Relaxed structures from a DFT study of the etch step (*O)SiF3 + HF(g) + MeOH(g) → *OH + CH3OH(g) + SiF4(g) (HF breaking the last Si-O back bond, with MeOH as the proton's relay; once the site has reacted with 2 HF) on α-cristobalite SiO2(101) with 4.9 single silanols per nm²

They can include metastable forms, forms that only their symmetry keeps from distorting, and reference structures, such as a clean host or a free molecule. Many lattices were held, and may come from another functional. Learned potentials proposed many of the starting structures, and made any amorphous part.

A slab (1 C, 4 F, 22 H, 64 O and 32 Si atoms), relaxed in r2SCAN+rVV10 with the first 40 atoms held:
123
Lattice="12.8567 0 0 -2.0524 12.6918 0 0 0 25" pbc="T T F"
H 7.08 2.814 6
H 3.353 5.987 6
H -0.375 9.16 6
H 8.755 12.333 6
H 1.73 0.184 6.474
H 10.859 3.357 6.474
H 7.132 6.53 6.474
H 3.405 9.703 6.474
O 5.86 1.102 7.332
O 2.133 4.275 7.332
O 11.262 7.448 7.332
O 7.535 10.621 7.332
Si 6.589 2.542 7.355
Si 2.862 5.715 7.355
Si -0.866 8.888 7.355
Si 8.264 12.061 7.355
Si 2.254 0.295 7.843
O 9.267 0.518 7.774
Si 11.383 3.467 7.843
O 5.539 3.691 7.774
Si 7.656 6.64 7.843
O 1.812 6.864 7.774
Si 3.929 9.813 7.843
O 10.941 10.037 7.774
O 0 2.816 7.898
O 9.129 5.989 7.898
O 5.402 9.162 7.898
O 1.675 12.335 7.898
Si 5.232 0.017 8.345
O 2.383 1.84 8.29
Si 1.505 3.19 8.345
O 11.512 5.013 8.29
Si 10.634 6.363 8.345
O 7.785 8.186 8.29
Si 6.907 9.536 8.345
O 4.058 11.358 8.29
O 7.806 2.577 8.414
O 4.078 5.75 8.414
O 0.351 8.923 8.414
O 9.481 12.096 8.414
Si 5.368 4.894 8.839
Si 9.101 1.718 8.863
O 10.408 2.666 8.877
O 6.682 5.836 8.863
Si 1.652 8.064 8.856
O 2.952 9.028 8.859
Si 10.779 11.236 8.854
O -0.773 12.19 8.864
O 5.264 0.629 9.85
O 1.545 3.861 9.811
O 10.666 7.021 9.822
O 7.07 10.125 9.823
O 5.074 4.313 10.307
O 8.875 1.129 10.386
O 1.489 7.497 10.354
O 10.554 10.682 10.35
H 5.809 12.078 10.661
O 0.09 2.251 11.233
Si 6.307 10.012 11.233
O 5.393 11.374 11.191
Si 4.655 0.467 11.339
Si 0.904 3.654 11.274
O 9.194 5.49 11.322
Si 10.04 6.863 11.3
O 5.345 8.739 11.326
O 1.687 11.837 11.382
O -0.088 4.877 11.627
O 9.061 8.109 11.624
O 3.877 1.781 11.792
Si 5.649 4.662 11.777
Si 9.412 1.458 11.908
O 7.103 3.978 11.852
Si 1.965 7.783 11.884
Si 11.067 10.928 11.87
O 5.858 6.248 11.987
H 4.492 12.161 11.976
O 10.889 0.848 12.106
O -0.34 10.26 12.058
O 9.48 3.036 12.174
O 3.424 7.153 12.158
O 2.078 9.366 12.174
O -1.64 12.505 12.19
O 5.954 0.227 12.348
Si 12.448 1.19 12.349
Si 8.586 4.38 12.314
O 2.068 3.611 12.385
O 11.203 6.835 12.415
Si 4.969 7.544 12.376
O 7.406 10.028 12.399
Si 1.176 10.685 12.422
Si -0.312 5.997 12.79
Si 8.758 9.213 12.775
Si 3.46 2.943 12.856
O 4.612 4.077 12.863
O 0.907 7.051 12.852
O 10.003 10.236 12.872
O 8.485 0.678 13.02
H 9.069 0.056 13.63
F 6.505 2.168 13.702
O -0.216 1.834 13.834
O 8.651 4.994 13.819
O 5.248 8.007 13.895
O 1.213 11.209 13.941
Si 6.68 0.595 14.061
F 4.959 11.672 14.073
H 0.687 1.874 14.182
O -0.461 5.304 14.241
H 6.168 8.132 14.165
O 8.399 8.489 14.188
O 3.142 2.315 14.309
H -0.645 4.36 14.281
H 1.976 11.686 14.297
H 8.892 7.694 14.422
H 8.254 4.462 14.517
O 7.678 11.819 14.571
F 5.172 0.429 14.737
H 3.821 1.74 14.694
H 6.891 11.349 14.884
H 11.228 0.309 15.289
F 7.535 0.87 15.412
C 8.365 12.399 15.696
H 9.742 0.337 16.278
H 8.78 11.604 16.319

A slab (1 C, 4 F, 22 H, 64 O and 32 Si atoms), relaxed in r2SCAN+rVV10 with the first 40 atoms held:
123
Lattice="12.8567 0 0 -2.0524 12.6918 0 0 0 25" pbc="T T F"
H 7.08 2.814 6
H 3.353 5.987 6
H -0.375 9.16 6
H 8.755 12.333 6
H 1.73 0.184 6.474
H 10.859 3.357 6.474
H 7.132 6.53 6.474
H 3.405 9.703 6.474
O 5.86 1.102 7.332
O 2.133 4.275 7.332
O 11.262 7.448 7.332
O 7.535 10.621 7.332
Si 6.589 2.542 7.355
Si 2.862 5.715 7.355
Si -0.866 8.888 7.355
Si 8.264 12.061 7.355
Si 2.254 0.295 7.843
O 9.267 0.518 7.774
Si 11.383 3.467 7.843
O 5.539 3.691 7.774
Si 7.656 6.64 7.843
O 1.812 6.864 7.774
Si 3.929 9.813 7.843
O 10.941 10.037 7.774
O 0 2.816 7.898
O 9.129 5.989 7.898
O 5.402 9.162 7.898
O 1.675 12.335 7.898
Si 5.232 0.017 8.345
O 2.383 1.84 8.29
Si 1.505 3.19 8.345
O 11.512 5.013 8.29
Si 10.634 6.363 8.345
O 7.785 8.186 8.29
Si 6.907 9.536 8.345
O 4.058 11.358 8.29
O 7.806 2.577 8.414
O 4.078 5.75 8.414
O 0.351 8.923 8.414
O 9.481 12.096 8.414
Si 5.378 4.895 8.848
Si 9.103 1.719 8.861
O 10.41 2.665 8.875
O 6.68 5.848 8.859
Si 1.649 8.064 8.857
O 2.951 9.024 8.859
Si 10.776 11.235 8.851
O -0.775 12.19 8.864
O 1.542 3.855 9.814
O 10.666 7.073 9.794
O 7.045 10.121 9.827
O 5.234 0.62 9.856
O 5.193 4.308 10.334
O 10.52 10.669 10.337
O 8.875 1.133 10.383
O 1.466 7.499 10.357
H 5.83 12.155 10.695
O 0.07 2.252 11.237
O 9.154 5.503 11.189
Si 9.975 6.893 11.235
Si 6.258 10.049 11.227
O 5.384 11.434 11.176
Si 4.593 0.465 11.334
Si 0.88 3.655 11.269
O 5.247 8.812 11.333
O 1.598 11.85 11.372
O -0.117 4.885 11.595
O 8.983 8.121 11.575
O 3.84 1.799 11.784
Si 5.661 4.726 11.833
Si 9.398 1.496 11.907
Si 1.91 7.791 11.895
Si 11.01 10.911 11.862
O 5.802 6.328 11.966
H 4.441 12.154 11.964
O 10.867 0.877 12.139
O 9.491 3.083 12.103
O 7.121 4.129 12.134
O -0.403 10.234 12.056
O 3.367 7.178 12.197
O 2.01 9.374 12.186
O -1.682 12.489 12.172
Si 8.672 4.459 12.333
O 5.866 0.179 12.362
Si 12.434 1.187 12.358
O 2.027 3.631 12.398
O 11.131 6.865 12.363
Si 4.906 7.606 12.383
O 7.348 10.039 12.403
Si 1.101 10.693 12.418
Si -0.402 6.013 12.73
Si 3.436 2.97 12.847
O 4.558 4.129 12.845
Si 8.692 9.202 12.754
O 0.848 7.028 12.85
O 9.941 10.221 12.859
O 8.438 0.754 13.007
H 9.005 0.144 13.631
F 6.301 2.127 13.692
O -0.167 1.806 13.842
O 8.978 5.093 13.799
O 5.198 8.064 13.901
O 1.118 11.222 13.934
Si 6.553 0.579 14.077
H 9.9 5.054 14.099
O -0.795 5.296 14.14
O 8.341 8.44 14.148
F 4.929 11.682 14.066
H 0.743 1.775 14.17
H 6.12 8.18 14.168
O 3.117 2.345 14.303
H 8.733 7.572 14.303
H 1.872 11.705 14.302
H -0.289 4.526 14.417
O 7.629 11.89 14.579
H 3.795 1.779 14.701
F 5.066 0.344 14.768
H 6.843 11.41 14.877
H 11.145 0.402 15.328
F 7.419 0.896 15.404
C 8.289 12.471 15.718
H 9.646 0.389 16.298
H 8.715 11.679 16.339

A slab (1 C, 4 F, 22 H, 64 O and 32 Si atoms), relaxed in r2SCAN+rVV10 with the first 40 atoms held:
123
Lattice="12.8567 0 0 -2.0524 12.6918 0 0 0 25" pbc="T T F"
H 7.08 2.814 6
H 3.353 5.987 6
H -0.375 9.16 6
H 8.755 12.333 6
H 1.73 0.184 6.474
H 10.859 3.357 6.474
H 7.132 6.53 6.474
H 3.405 9.703 6.474
O 5.86 1.102 7.332
O 2.133 4.275 7.332
O 11.262 7.448 7.332
O 7.535 10.621 7.332
Si 6.589 2.542 7.355
Si 2.862 5.715 7.355
Si -0.866 8.888 7.355
Si 8.264 12.061 7.355
Si 2.254 0.295 7.843
O 9.267 0.518 7.774
Si 11.383 3.467 7.843
O 5.539 3.691 7.774
Si 7.656 6.64 7.843
O 1.812 6.864 7.774
Si 3.929 9.813 7.843
O 10.941 10.037 7.774
O 0 2.816 7.898
O 9.129 5.989 7.898
O 5.402 9.162 7.898
O 1.675 12.335 7.898
Si 5.232 0.017 8.345
O 2.383 1.84 8.29
Si 1.505 3.19 8.345
O 11.512 5.013 8.29
Si 10.634 6.363 8.345
O 7.785 8.186 8.29
Si 6.907 9.536 8.345
O 4.058 11.358 8.29
O 7.806 2.577 8.414
O 4.078 5.75 8.414
O 0.351 8.923 8.414
O 9.481 12.096 8.414
Si 9.112 1.725 8.838
Si 10.778 11.238 8.846
O 10.408 2.684 8.864
Si 5.379 4.892 8.851
O 6.681 5.847 8.865
Si 1.651 8.064 8.852
O 2.954 9.019 8.865
O -0.774 12.191 8.866
O 1.508 3.842 9.818
O 10.648 7.011 9.823
O 6.929 10.139 9.843
O 5.253 0.626 9.853
O 8.959 1.133 10.33
O 5.193 4.292 10.338
O 1.453 7.472 10.342
O 10.543 10.654 10.331
O 9.103 5.418 11.229
Si 4.514 0.471 11.287
O 0.026 2.207 11.251
Si 0.817 3.624 11.253
Si 9.944 6.801 11.253
O 5.487 8.453 11.27
Si 6.201 9.905 11.269
O 1.699 11.734 11.317
O 3.417 1.667 11.475
O -0.207 4.836 11.56
O 8.955 8.039 11.571
O 5.095 11.027 11.594
Si 9.43 1.417 11.848
H 5.443 11.903 11.834
Si 5.647 4.485 11.881
Si 1.917 7.698 11.878
Si 11.047 10.881 11.85
O 9.562 2.997 12.146
O 7.125 3.876 12.14
O 3.377 7.067 12.139
O -0.36 10.221 12.056
O 10.864 0.774 12.22
O 2.034 9.267 12.229
O -1.664 12.45 12.199
Si 8.661 4.324 12.347
O 5.756 6.043 12.27
Si 12.432 1.138 12.388
O 1.965 3.661 12.393
O 11.087 6.795 12.401
Si 4.928 7.424 12.399
O 7.37 9.99 12.417
Si 1.173 10.625 12.375
H 6.454 0.826 12.518
O 5.499 0.645 12.566
O 8.27 0.674 12.714
Si 3.272 2.745 12.684
Si -0.431 5.942 12.725
Si 8.718 9.141 12.729
O 4.581 3.691 12.801
O 0.84 6.935 12.822
O 9.973 10.156 12.829
H 8.519 0.198 13.554
O 8.907 4.95 13.83
O -0.142 1.762 13.865
O 5.121 8.057 13.881
O 1.26 11.202 13.891
H 0.791 1.754 14.139
O 2.889 2.025 14.096
H 9.827 4.931 14.134
O -0.78 5.206 14.139
H 6.026 8.085 14.217
O 8.389 8.436 14.162
H 6.776 10.97 14.156
H -0.312 4.39 14.347
H 2.125 11.102 14.303
H 3.457 1.326 14.44
H 8.842 7.615 14.38
O 6.741 11.76 14.721
H 8.825 11.983 14.724
F 4.021 11.423 14.794
F 7.001 1.172 15.147
C 7.991 11.874 15.423
Si 4.16 12.66 15.744
H 9.974 0.075 16.044
F 4.744 0.464 16.014
H 8.152 10.999 16.057
F 4.8 12.223 17.098

A slab (1 C, 4 F, 22 H, 64 O and 32 Si atoms), relaxed in r2SCAN+rVV10 with the first 40 atoms held:
123
Lattice="12.8567 0 0 -2.0524 12.6918 0 0 0 25" pbc="T T F"
H 7.08 2.814 6
H 3.353 5.987 6
H -0.375 9.16 6
H 8.755 12.333 6
H 1.73 0.184 6.474
H 10.859 3.357 6.474
H 7.132 6.53 6.474
H 3.405 9.703 6.474
O 5.86 1.102 7.332
O 2.133 4.275 7.332
O 11.262 7.448 7.332
O 7.535 10.621 7.332
Si 6.589 2.542 7.355
Si 2.862 5.715 7.355
Si -0.866 8.888 7.355
Si 8.264 12.061 7.355
Si 2.254 0.295 7.843
O 9.267 0.518 7.774
Si 11.383 3.467 7.843
O 5.539 3.691 7.774
Si 7.656 6.64 7.843
O 1.812 6.864 7.774
Si 3.929 9.813 7.843
O 10.941 10.037 7.774
O 0 2.816 7.898
O 9.129 5.989 7.898
O 5.402 9.162 7.898
O 1.675 12.335 7.898
Si 5.232 0.017 8.345
O 2.383 1.84 8.29
Si 1.505 3.19 8.345
O 11.512 5.013 8.29
Si 10.634 6.363 8.345
O 7.785 8.186 8.29
Si 6.907 9.536 8.345
O 4.058 11.358 8.29
O 7.806 2.577 8.414
O 4.078 5.75 8.414
O 0.351 8.923 8.414
O 9.481 12.096 8.414
Si 1.647 8.065 8.846
Si 10.782 11.24 8.849
Si 9.102 1.719 8.864
O 10.409 2.67 8.867
Si 5.372 4.89 8.854
O 6.68 5.841 8.866
O 2.958 9.017 8.874
O -0.772 12.193 8.865
O 5.269 0.645 9.826
O 1.553 3.86 9.809
O 10.706 7.018 9.815
O 6.913 10.12 9.858
O 5.138 4.305 10.342
O 1.406 7.488 10.33
O 10.579 10.675 10.346
O 8.918 1.187 10.395
O 0.149 2.169 11.204
O 9.158 5.433 11.187
O 1.833 11.589 11.196
Si 4.589 0.363 11.262
Si 0.915 3.596 11.26
Si 10.044 6.787 11.261
O 5.64 8.26 11.268
Si 6.276 9.747 11.293
O 3.477 1.496 11.569
O -0.118 4.779 11.619
O 9.063 8.032 11.577
H 4.212 10.441 11.685
O 5.106 10.808 11.715
Si 1.95 7.656 11.841
Si 9.484 1.485 11.882
O 7.173 3.799 11.95
Si 5.665 4.383 11.87
O 3.412 6.985 11.948
Si -1.751 10.892 11.862
O -0.293 10.223 12.044
O 10.927 0.808 12.099
O 9.624 3.062 12.218
O 2.127 9.223 12.235
O -1.6 12.455 12.236
Si 8.652 4.362 12.281
Si 1.25 10.589 12.343
H 4.447 12.647 12.319
O 5.687 0.469 12.442
Si 12.487 1.146 12.351
O 2.093 3.595 12.369
O 5.743 5.903 12.405
O 11.183 6.724 12.4
Si 4.937 7.296 12.389
O 7.444 9.907 12.423
Si 3.335 2.623 12.728
O 4.687 3.507 12.812
Si -0.333 5.891 12.784
O 0.909 6.93 12.831
Si 8.837 9.1 12.766
O 10.032 10.182 12.841
O 8.471 0.819 12.988
O 8.743 5.16 13.7
O -0.173 1.837 13.812
O 1.405 11.277 13.803
O 5.051 7.962 13.853
H 6.655 10.544 13.886
O 2.93 1.912 14.136
H 4.445 8.681 14.106
H 0.734 1.836 14.16
O -0.482 5.192 14.231
H 8.641 7.417 14.212
O 8.678 8.383 14.203
H 2.258 11.094 14.235
H 3.289 1.028 14.294
H -0.578 4.233 14.255
Si 8.162 1.114 14.533
H 8.536 4.646 14.487
F 3.873 10.307 14.532
H 4.84 10.646 14.568
O 6.183 10.94 14.649
F 7.988 2.675 14.753
F 6.83 0.487 15.058
F 9.356 0.708 15.466
H 6.597 9.323 15.908
C 6.733 10.405 15.876
H 7.793 10.653 15.936
H 6.195 10.887 16.691

A slab (1 C, 4 F, 22 H, 64 O and 32 Si atoms), relaxed in r2SCAN+rVV10 with the first 40 atoms held:
123
Lattice="12.8567 0 0 -2.0524 12.6918 0 0 0 25" pbc="T T F"
H 7.08 2.814 6
H 3.353 5.987 6
H -0.375 9.16 6
H 8.755 12.333 6
H 1.73 0.184 6.474
H 10.859 3.357 6.474
H 7.132 6.53 6.474
H 3.405 9.703 6.474
O 5.86 1.102 7.332
O 2.133 4.275 7.332
O 11.262 7.448 7.332
O 7.535 10.621 7.332
Si 6.589 2.542 7.355
Si 2.862 5.715 7.355
Si -0.866 8.888 7.355
Si 8.264 12.061 7.355
Si 2.254 0.295 7.843
O 9.267 0.518 7.774
Si 11.383 3.467 7.843
O 5.539 3.691 7.774
Si 7.656 6.64 7.843
O 1.812 6.864 7.774
Si 3.929 9.813 7.843
O 10.941 10.037 7.774
O 0 2.816 7.898
O 9.129 5.989 7.898
O 5.402 9.162 7.898
O 1.675 12.335 7.898
Si 5.232 0.017 8.345
O 2.383 1.84 8.29
Si 1.505 3.19 8.345
O 11.512 5.013 8.29
Si 10.634 6.363 8.345
O 7.785 8.186 8.29
Si 6.907 9.536 8.345
O 4.058 11.358 8.29
O 7.806 2.577 8.414
O 4.078 5.75 8.414
O 0.351 8.923 8.414
O 9.481 12.096 8.414
Si 1.647 8.065 8.845
Si 9.103 1.72 8.858
O 10.409 2.67 8.869
Si 5.372 4.891 8.852
O 6.682 5.839 8.866
O 2.956 9.015 8.867
Si 10.784 11.239 8.852
O -0.773 12.196 8.863
O 5.267 0.639 9.834
O 1.552 3.867 9.805
O 10.704 7.011 9.818
O 6.922 10.126 9.856
O 5.13 4.304 10.336
O 1.394 7.484 10.326
O 8.914 1.178 10.385
O 10.6 10.679 10.356
Si 4.513 0.348 11.226
O 0.16 2.16 11.191
O 9.155 5.428 11.199
O 1.693 11.615 11.156
Si 0.903 3.599 11.25
Si 10.041 6.785 11.265
O 5.631 8.291 11.274
Si 6.262 9.78 11.293
O 3.441 1.532 11.505
O -0.151 4.763 11.603
O 9.065 8.032 11.579
O 5.068 10.778 11.709
Si 1.935 7.645 11.839
H 5.141 11.74 11.758
Si 9.483 1.478 11.869
Si 5.651 4.398 11.865
O 3.403 6.991 11.94
Si -1.762 10.893 11.884
O 7.155 3.807 11.951
O 10.931 0.812 12.081
O -0.319 10.217 12.132
O 9.599 3.05 12.227
Si 12.486 1.152 12.343
Si 8.636 4.359 12.288
O 2.072 9.203 12.258
Si 1.241 10.582 12.328
O -1.603 12.459 12.256
O 5.662 0.387 12.379
O 2.074 3.615 12.369
O 5.729 5.92 12.389
O 11.177 6.72 12.406
Si 4.925 7.321 12.378
O 7.433 9.892 12.438
Si 3.317 2.633 12.693
O 4.673 3.508 12.8
Si -0.347 5.87 12.779
O 0.909 6.889 12.825
Si 8.824 9.094 12.771
O 10.004 10.194 12.848
O 8.479 0.769 12.955
H 3.402 12.599 13.19
O 8.729 5.145 13.712
O 1.548 11.339 13.747
O -0.19 1.861 13.8
O 5.034 7.958 13.857
H 6.585 10.469 13.891
H 0.716 1.871 14.148
O 2.924 1.888 14.091
H 4.407 8.65 14.127
H 3.214 0.974 14.211
H -0.587 4.196 14.228
O -0.503 5.156 14.218
H 8.648 7.401 14.208
O 8.684 8.367 14.206
H 2.239 10.911 14.287
Si 8.067 1.073 14.467
H 8.494 4.637 14.495
F 7.854 2.629 14.675
F 3.826 10.238 14.731
H 4.804 10.56 14.673
O 6.13 10.875 14.662
F 6.704 0.426 14.903
F 9.187 0.68 15.492
H 6.661 9.312 15.943
C 6.752 10.397 15.878
H 7.803 10.686 15.884
H 6.232 10.88 16.703

A slab (1 C, 4 F, 22 H, 64 O and 32 Si atoms), relaxed in r2SCAN+rVV10 with the first 40 atoms held:
123
Lattice="12.8567 0 0 -2.0524 12.6918 0 0 0 25" pbc="T T F"
H 7.08 2.814 6
H 3.353 5.987 6
H -0.375 9.16 6
H 8.755 12.333 6
H 1.73 0.184 6.474
H 10.859 3.357 6.474
H 7.132 6.53 6.474
H 3.405 9.703 6.474
O 5.86 1.102 7.332
O 2.133 4.275 7.332
O 11.262 7.448 7.332
O 7.535 10.621 7.332
Si 6.589 2.542 7.355
Si 2.862 5.715 7.355
Si -0.866 8.888 7.355
Si 8.264 12.061 7.355
Si 2.254 0.295 7.843
O 9.267 0.518 7.774
Si 11.383 3.467 7.843
O 5.539 3.691 7.774
Si 7.656 6.64 7.843
O 1.812 6.864 7.774
Si 3.929 9.813 7.843
O 10.941 10.037 7.774
O 0 2.816 7.898
O 9.129 5.989 7.898
O 5.402 9.162 7.898
O 1.675 12.335 7.898
Si 5.232 0.017 8.345
O 2.383 1.84 8.29
Si 1.505 3.19 8.345
O 11.512 5.013 8.29
Si 10.634 6.363 8.345
O 7.785 8.186 8.29
Si 6.907 9.536 8.345
O 4.058 11.358 8.29
O 7.806 2.577 8.414
O 4.078 5.75 8.414
O 0.351 8.923 8.414
O 9.481 12.096 8.414
Si 1.647 8.066 8.849
Si 9.103 1.721 8.857
O 10.411 2.669 8.87
Si 5.373 4.892 8.854
O 6.683 5.837 8.864
O 2.957 9.013 8.866
Si 10.783 11.239 8.852
O -0.772 12.194 8.864
O 5.267 0.653 9.824
O 1.564 3.863 9.806
O 10.707 7.012 9.816
O 6.909 10.124 9.856
O 5.146 4.308 10.346
O 1.394 7.495 10.333
O 8.913 1.192 10.393
O 10.587 10.688 10.357
Si 4.579 0.325 11.244
O 0.175 2.147 11.185
O 9.108 5.469 11.183
O 1.828 11.568 11.208
Si 0.923 3.583 11.251
Si 10.04 6.797 11.262
O 5.714 8.219 11.266
Si 6.268 9.742 11.294
O 3.478 1.473 11.548
O -0.136 4.738 11.609
O 9.089 8.059 11.581
O 5.01 10.644 11.719
Si 1.943 7.638 11.848
Si 9.506 1.521 11.862
Si 5.655 4.384 11.88
O 3.42 6.994 11.913
Si -1.748 10.898 11.878
H 4.955 11.588 11.919
O 7.165 3.784 11.976
O 10.934 0.832 12.101
O -0.294 10.237 12.072
O 9.641 3.1 12.175
Si 8.645 4.382 12.276
O 2.069 9.179 12.312
O -1.598 12.461 12.262
O 5.749 0.33 12.387
H 6.361 1.076 12.381
Si 12.499 1.154 12.35
O 2.104 3.584 12.36
O 5.712 5.888 12.442
O 11.181 6.694 12.396
Si 4.938 7.309 12.377
O 7.448 9.915 12.424
Si 1.26 10.573 12.369
Si 3.329 2.591 12.714
O 4.705 3.446 12.8
Si -0.343 5.849 12.778
O 0.923 6.855 12.822
Si 8.837 9.116 12.774
O 10.03 10.201 12.857
O 8.469 0.888 12.978
O 8.743 5.159 13.701
O -0.168 1.875 13.8
O 5.024 7.987 13.839
O 1.436 11.317 13.803
H 6.595 10.512 13.862
O 2.925 1.862 14.112
H 4.4 8.694 14.076
H 3.217 0.946 14.225
H 0.733 1.854 14.162
H -0.549 4.171 14.225
O -0.519 5.135 14.215
H 8.626 7.426 14.214
O 8.683 8.391 14.208
H 2.268 11.088 14.258
H 8.658 4.623 14.496
Si 8.356 1.086 14.57
H 4.765 10.643 14.616
O 6.142 10.938 14.621
F 3.815 10.303 14.692
F 8.363 2.642 14.888
F 6.988 0.585 15.134
F 9.582 0.52 15.359
C 6.699 10.403 15.846
H 6.521 9.328 15.897
H 7.769 10.606 15.88
H 6.197 10.914 16.665

A slab (1 C, 4 F, 22 H, 64 O and 32 Si atoms), relaxed in r2SCAN+rVV10 with the first 40 atoms held:
123
Lattice="12.8567 0 0 -2.0524 12.6918 0 0 0 25" pbc="T T F"
H 7.08 2.814 6
H 3.353 5.987 6
H -0.375 9.16 6
H 8.755 12.333 6
H 1.73 0.184 6.474
H 10.859 3.357 6.474
H 7.132 6.53 6.474
H 3.405 9.703 6.474
O 5.86 1.102 7.332
O 2.133 4.275 7.332
O 11.262 7.448 7.332
O 7.535 10.621 7.332
Si 6.589 2.542 7.355
Si 2.862 5.715 7.355
Si -0.866 8.888 7.355
Si 8.264 12.061 7.355
Si 2.254 0.295 7.843
O 9.267 0.518 7.774
Si 11.383 3.467 7.843
O 5.539 3.691 7.774
Si 7.656 6.64 7.843
O 1.812 6.864 7.774
Si 3.929 9.813 7.843
O 10.941 10.037 7.774
O 0 2.816 7.898
O 9.129 5.989 7.898
O 5.402 9.162 7.898
O 1.675 12.335 7.898
Si 5.232 0.017 8.345
O 2.383 1.84 8.29
Si 1.505 3.19 8.345
O 11.512 5.013 8.29
Si 10.634 6.363 8.345
O 7.785 8.186 8.29
Si 6.907 9.536 8.345
O 4.058 11.358 8.29
O 7.806 2.577 8.414
O 4.078 5.75 8.414
O 0.351 8.923 8.414
O 9.481 12.096 8.414
Si 1.645 8.064 8.847
Si 9.105 1.72 8.854
O 10.41 2.67 8.871
Si 5.378 4.893 8.854
O 6.679 5.851 8.863
O 2.955 9.014 8.866
Si 10.782 11.237 8.851
O -0.775 12.195 8.863
O 1.555 3.879 9.801
O 10.657 7.061 9.8
O 6.931 10.14 9.837
O 5.277 0.605 9.851
O 5.207 4.303 10.347
O 1.389 7.476 10.326
O 10.584 10.666 10.347
O 8.915 1.15 10.375
H 5.447 11.997 10.987
O 0.166 2.195 11.201
Si 0.905 3.635 11.249
O 9.129 5.471 11.167
Si 9.979 6.847 11.242
Si 4.537 0.41 11.283
Si 6.239 9.966 11.288
O 1.692 11.685 11.25
O 5.433 8.575 11.404
O 3.531 1.663 11.511
O 5.201 11.207 11.49
O -0.152 4.807 11.582
O 8.991 8.067 11.618
Si 9.511 1.504 11.848
Si 1.918 7.668 11.842
Si 5.692 4.518 11.88
Si -1.762 10.892 11.869
O 3.379 7.002 11.973
O 10.955 0.838 12.073
O 9.639 3.088 12.114
O 7.181 3.93 12.115
O -0.323 10.211 12.102
O 5.787 6.088 12.246
O 2.074 9.23 12.22
O -1.59 12.462 12.207
Si 12.514 1.159 12.339
Si 8.708 4.403 12.313
O 2.062 3.674 12.379
O 11.144 6.8 12.361
Si 4.882 7.415 12.406
O 7.421 10.047 12.391
Si 1.224 10.601 12.372
O 5.578 0.5 12.52
H 4.141 12.448 12.605
Si 3.357 2.754 12.702
Si -0.4 5.93 12.727
O 4.658 3.708 12.824
O 0.88 6.912 12.831
Si 8.75 9.196 12.754
O 10.01 10.201 12.848
O 8.502 0.846 12.944
O -0.123 1.827 13.807
O 8.947 5.09 13.768
O 4.99 7.882 13.947
O 1.419 11.224 13.856
H 0.786 1.786 14.145
O 2.979 2.006 14.101
H 9.855 5.071 14.106
O -0.783 5.209 14.138
O 8.459 8.534 14.215
H 4.416 8.621 14.221
H 3.459 1.192 14.304
H -0.375 4.357 14.33
H 8.488 7.572 14.29
H 2.258 11.002 14.29
Si 8.255 1.002 14.513
H 6.774 9.614 14.735
F 3.962 10.238 14.653
F 7.977 2.498 14.896
H 4.953 10.362 14.874
F 7.019 0.156 14.974
O 6.31 10.361 15.156
F 9.502 0.533 15.343
C 6.591 10.333 16.566
H 7.668 10.41 16.723
H 6.207 9.416 17.021
H 6.095 11.197 17.003

A slab (18 H, 63 O and 31 Si atoms), relaxed in r2SCAN+rVV10 with the first 40 atoms held:
112
Lattice="12.8567 0 0 -2.0524 12.6918 0 0 0 25" pbc="T T F"
H 7.08 2.814 6
H 3.353 5.987 6
H -0.375 9.16 6
H 8.755 12.333 6
H 1.73 0.184 6.474
H 10.859 3.357 6.474
H 7.132 6.53 6.474
H 3.405 9.703 6.474
O 5.86 1.102 7.332
O 2.133 4.275 7.332
O 11.262 7.448 7.332
O 7.535 10.621 7.332
Si 6.589 2.542 7.355
Si 2.862 5.715 7.355
Si -0.866 8.888 7.355
Si 8.264 12.061 7.355
Si 2.254 0.295 7.843
O 9.267 0.518 7.774
Si 11.383 3.467 7.843
O 5.539 3.691 7.774
Si 7.656 6.64 7.843
O 1.812 6.864 7.774
Si 3.929 9.813 7.843
O 10.941 10.037 7.774
O 0 2.816 7.898
O 9.129 5.989 7.898
O 5.402 9.162 7.898
O 1.675 12.335 7.898
Si 5.232 0.017 8.345
O 2.383 1.84 8.29
Si 1.505 3.19 8.345
O 11.512 5.013 8.29
Si 10.634 6.363 8.345
O 7.785 8.186 8.29
Si 6.907 9.536 8.345
O 4.058 11.358 8.29
O 7.806 2.577 8.414
O 4.078 5.75 8.414
O 0.351 8.923 8.414
O 9.481 12.096 8.414
Si 9.108 1.723 8.84
O 10.408 2.678 8.866
Si 5.379 4.892 8.851
O 6.681 5.846 8.864
Si 1.651 8.066 8.853
O 2.955 9.019 8.866
Si 10.779 11.238 8.85
O -0.774 12.192 8.865
O 5.271 0.637 9.843
O 1.517 3.851 9.815
O 10.658 7.019 9.818
O 6.913 10.153 9.833
O 8.94 1.141 10.343
O 5.195 4.293 10.34
O 10.562 10.665 10.344
O 1.446 7.496 10.351
O 0.038 2.221 11.243
O 9.086 5.466 11.231
Si 9.95 6.837 11.25
Si 4.511 0.459 11.257
Si 0.833 3.635 11.253
O 5.524 8.44 11.274
Si 6.213 9.909 11.274
O 1.687 11.726 11.267
O 3.422 1.662 11.43
O -0.185 4.849 11.563
O 8.982 8.085 11.562
O 5.072 11.002 11.596
Si 9.448 1.467 11.836
Si 5.645 4.48 11.885
Si 1.918 7.714 11.887
Si 11.045 10.899 11.871
H 5.383 11.839 11.967
O 9.583 3.046 12.116
O 7.132 3.886 12.142
O 3.381 7.087 12.127
O -0.356 10.252 12.102
O 10.867 0.812 12.214
O -1.664 12.473 12.205
Si 8.663 4.361 12.338
O 5.735 6.032 12.292
O 2.028 9.281 12.263
Si 12.438 1.163 12.387
O 1.988 3.661 12.388
O 11.097 6.806 12.393
Si 4.933 7.432 12.404
O 7.39 10.027 12.389
Si 1.184 10.651 12.369
O 5.489 0.578 12.545
H 6.402 0.898 12.493
Si 3.279 2.716 12.66
Si -0.426 5.953 12.726
Si 8.714 9.173 12.736
O 8.278 0.763 12.758
O 4.595 3.65 12.796
O 0.846 6.944 12.832
O 9.979 10.178 12.851
H 8.486 0.62 13.687
O 8.913 4.961 13.831
O -0.142 1.808 13.856
O 5.099 8.067 13.884
O 1.329 11.313 13.856
O 2.903 1.927 14.04
H 0.787 1.784 14.14
H 9.839 4.974 14.119
O -0.791 5.213 14.134
O 8.375 8.422 14.141
H 3.315 1.064 14.176
H 6.002 8.217 14.193
H -0.336 4.388 14.338
H 8.78 7.564 14.31
H 2.169 11.15 14.294
